DFT results

Formula, Space group, Case, Functional, Remark, Result
gas-phase dissociation Ru(acac)(CO)⁺ → Ru(CO)⁺ + acac, -, acac: acetylacetonato, ωB97M-V//ωB97X-D3(BJ), not checked against measurements, dissociation energy at 0 K 4.10 eV
low-density amorphous InGaZnO4 (4.75 g/cm³), -, "O atom (bonded to 2 In and 1 Ga; 3.50 Å from the defect) at an O vacancy holding one H (charge +1; as H on metal; the missing O was bonded to 3 In; nearest metals In at 1.9 Å, In at 2.1 Å, In at 2.1 Å, Zn at 3.2 Å and Zn at 3.4 Å)", LAK on r2SCAN geometries, such values missed their lab check; a learned potential made the glass, quadrupole coupling C_Q of ¹⁷O 3.00 MHz
"Si(111), with one H on each top Si atom", -, "etch step (*Si)SiF3 + HF(g) → *SiH + SiF4(g) (HF breaking the last Si-Si back bond; once the site has reacted with 2 HF), 1.15 nm² cell", ωB97M-V//r2SCAN+rVV10 with a CCSD(T) cluster correction, r2SCAN+rVV10 missed its lab check on barriers, activation barrier (from the adsorbed state) 1.88 eV; transition-state energy (relative to the separated reactants) 1.67 eV; reverse barrier (from the adsorbed products) 3.74 eV
gaseous MoMeCl, -, name: chloro(methyl)molybdenum, CCSD(T)//ωB97X-D3(BJ), not checked against measurements; spin-contaminated, vertical electron affinity 0.88 eV
gaseous Rh(NMe2), -, name: (dimethylamido)rhodium, CCSD(T)//ωB97X-D3(BJ), not checked against measurements; a ground state's spin is unsure, adiabatic ionization energy 6.83 eV
the aqueous cleavage of the Si-N bond of Si(NH2)3-NH2 (a cluster model of silicon nitride) by water (helped by H2SO4), -, "3 further explicit waters, etchant at 1 mol/L, its parts already together, associative path", PBE0-D3(BJ)/SMD//B3LYP-D4, this method missed its lab check, "Gibbs energy of the fourth transition state relative to the separated reactants (Si-N breaks, 25 °C) -78.3 kJ/mol; Gibbs energy of the product complex relative to the separated reactants (25 °C) -179.6 kJ/mol"
the gas-phase reaction WF(OH)5 → W(OH)5 + F, -, -, a collision-limit estimate on r2SCAN-D4//PBE0-D3(BJ), not checked against measurements, log10 of an upper bound on the high-pressure rate constant in s⁻¹ (200 °C) -33.8; log10 of an upper bound on the high-pressure rate constant in s⁻¹ (300 °C) -24.8; log10 of an upper bound on the high-pressure rate constant in s⁻¹ (400 °C) -18.6
hafnon (HfSiO4), -, "Si-site vacancy (V_Si), spin magnetic moments of 1 and 2 μB in charge states -1 and -2, respectively, metastable in charge state -1", DFT (r2SCAN), may be a broken-symmetry spin state; one charge is never the lowest (negative U); the spin is unsure; this method missed its lab check, transition level above valence band (-1/-2) 1.44 eV; transition level below conduction band (-1/-2) 4.55 eV
alpha-cristobalite SiO2 (101) surface carrying 4.9 × 10¹⁴ single silanols/cm², -, "band of the Si-O stretch of OH bonded to Si (mixed with the bend of CH bonded to two C and Hf; motion of the slab's own bonds; the lower in wavenumber of 2 such; 2 modes per cell) at the reacting site after the step O-H* + HfCp(NMe2)3 → O-Hf(C5H5)(NMe2)2* + HNMe2, 1.6 nm² supercell", rev-vdW-DF2, such values missed their lab check in r2SCAN+rVV10; the product may have lower forms, harmonic wavenumber (intensity-weighted mean) 882 cm-1
adsorbed O2 on bare Ir(111), -, "molecular adsorbate, areal density 0.98 nm⁻²", vdW-DF2, the same calculation in r2SCAN+rVV10 missed its lab check, adsorption energy (negative if bound) -1.30 eV
WOCl4* + Si(CH3)3* → WOCl3* + SiCl(CH3)3* on W(110), -, -, RPBE//rev-vdW-DF2, this method puts whole depositions too far uphill, reaction energy (each species adsorbed separately) -0.46 eV
bixbyite In2O3, Ia-3, "Sc on In's site, charge +1, spin 1/2, on the In site with 6 O at a mean 2.19 Å, about C1 symmetry, nucleus: In with 6 O at 2.12 to 2.21 Å, 2.21 Å from the atom with the most spin", DD-PBE0 on HSE06 geometries, -, quadrupole coupling eQVzz/h of ¹¹⁵In -102 MHz; net spin on the atom (in its Voronoi cell) -0.009 electrons
CH3CH adsorbed on Al/Rh-terminated RhAl(110), -, -, RPBE//rev-vdW-DF2, the same calculation in rev-vdW-DF2 missed its lab check, formation energy (against CH4(g) and H2(g)) 2.56 eV
cubic AlP, -, "Si-for-P substitution (Si_P), defects of charge -1 at 1 × 10²⁰ cm⁻³, no scattering by free electrons or holes", r2SCAN + T-matrix and Boltzmann transport, this method missed its lab check on dopants that give free carriers; the defect's scattering is probably a little low; the change in the bonds probably reaches beyond the atoms calculated, mean phonon-defect scattering rate (1 THz) 0.014 ns⁻¹; mean phonon-defect scattering rate (1.5 THz) 0.074 ns⁻¹; mean phonon-defect scattering rate (2 THz) 0.26 ns⁻¹; mean phonon-defect scattering rate (3 THz) 2.2 ns⁻¹; mean phonon-defect scattering rate (4 THz) 20 ns⁻¹; mean phonon-defect scattering rate (6 THz) 27 ns⁻¹
clean ruthenium (0001) surface, -, "reaction [CH3S]* + Ru(tmm)(CO)3 → [CH3S]Ru(tmm)(CO)2* + CO (Ru(tmm)(CO)3 = tricarbonyl(trimethylenemethane)ruthenium) at a full inhibitor layer of methanethiol (bound by MeSH → CH3S* + ½ H2; 6.3 per nm²), less one molecule per cell,, cell footprint 1.57 nm², gas pressure set to 10 Pa", transition-state theory on r2SCAN+rVV10, "not checked against measurements; a spectator ligand has slipped on or left its metal; from a constrained structure, not a true saddle; with estimated vibrations", log10 of the prefactor of the reaction from the adsorbed state in s⁻¹ (250 °C) 12.5; log10 of the rate constant of the reaction from the adsorbed state in s⁻¹ (250 °C) 10.5
bare α-Al2O3(0001), -, "surface O atom (bonded to 3 Al, and to Hf of the adsorbate; level with the adsorbate-free surface's top heavy atom; one of 3 alike) beside reacted HfI4 (split into HfI3 (on Al and O) and I (on Al)), coverage 0.73 per nm²", HSE06 ΔSCF on r2SCAN+rVV10 geometries, "its lab check passed, but had no case like this; other products may be lower", "core-level O 1s binding energy (from the vacuum level of the adsorbate-free surface, calibrated to one measured line) 536.68 eV; core-level O 1s binding-energy shift (relative to the substrate's own line) 1.45 eV"